Q: What does PBEsol give for an In$_\text{Sn}$ center in lead tin tetrafluoride (PbSnF$_{4}$) (space group C222$_{1}$) (substituted fraction x = 1/4)?
A: The substitutional energy is 0.96 eV.

Task: estimate the PBEsol result for a Fe$_\text{Ti}$ center in BST 50/50 (BaSrTi$_{2}$O$_{6}$) (space group Pm) (substituted fraction x = 1/8) (remark: doubtful).
Answer: substitutional energy 6.31 eV

Task: estimate the vdW-DF-cx result for a Bi$_\text{Ge}$ center (next to 5 Ge and 5 W) in Ge1 Si1 W1 (space group Amm2) (substituted fraction x = 1/8) (remark: doubtful: it includes the strain energy of another functional's geometry).
Answer: substitutional energy 2.83 eV

Q: What does PBEsol give for an In$_\text{Sn}$ center in Au$_{5}$Sn intermetallic (space group R32) (substituted fraction x = 1/4) (remark: doubtful)?
A: The substitutional energy is -0.10 eV.

Task: estimate the r²SCAN+D3(BJ) result for an Y$_\text{Sc}$ center (site 4 of 4) in scandium indium nitride Sc$_{7}$InN$_{8}$ (space group C2/m) (substituted fraction x = 1/21).
Answer: substitutional energy 0.86 eV

Q: What does PBE give for a Hf$_\text{V}$ center in zinc metavanadate (ZnV$_{2}$O$_{6}$) (space group C2) (substituted fraction x = 1/8) (remark: doubtful)?
A: The substitutional energy is 0.10 eV.

Task: estimate the optB86b-vdW result for Sb substituting for Se (site 1 of 3) in In2Ga2Se3Te (space group P3m1) (1 in 12) (remark: doubtful: it includes the strain energy of another functional's geometry).
Answer: substitutional energy 1.81 eV

Q: What does SevenNet-0 (machine-learned potential) give for a Se$_\text{B}$ center (site 2 of 3) in yttrium tetraboride (YB$_{4}$) (space group P4/mbm) (substituted fraction x = 1/32)?
A: The substitutional energy is 3.85 eV.